At the the study of doping limits (r²SCAN+rVV10, against HSE06's band edges) level, HfTeSe4 in P2/m shows a p-type Fermi-level pinning energy above the valence-band maximum of -0.26 eV.

According to the study of doping limits (r²SCAN+rVV10, against HSE06's band edges), YBiTe3 in R3m has a p-type Fermi-level pinning energy above the valence-band maximum of -0.01 eV and an n-type doping limit below the conduction band minimum of 0.42 eV.

According to the study of doping limits (r²SCAN+rVV10, against HSE06's band edges), Ag2MgGeSe4 in I-4 has a p-type Fermi-level pinning energy above the valence-band maximum of 0.30 eV and an n-type doping limit below the conduction band minimum of 0.41 eV.

According to the study of doping limits (r²SCAN+rVV10, against HSE06's band edges), indium monoantimonide-I has a p-type Fermi-level pinning energy above the valence-band maximum of -0.76 eV and an n-type doping limit below the conduction band minimum of -0.76 eV.

According to the study of doping limits (r²SCAN, against HSE06's band edges), Cd3BeSe4 in I-42m has a p-type Fermi-level pinning energy above the valence-band maximum of -0.21 eV and an n-type doping limit below the conduction band minimum of -0.49 eV.

According to the study of doping limits (r²SCAN+rVV10, against HSE06's band edges), In2SnTe in I-42d has a p-type Fermi-level pinning energy above the valence-band maximum of 0.09 eV and an n-type doping limit below the conduction band minimum of -0.421 eV.

At the the study of doping limits (r²SCAN+rVV10, against HSE06's band edges) level, Ga4Se3S in P63mc shows a p-type Fermi-level pinning energy above the valence-band maximum of -1.10 eV.

According to the study of doping limits (r²SCAN, against HSE06's band edges), BaGe7N10 in Pc has a p-type Fermi-level pinning energy above the valence-band maximum of 0.98 eV.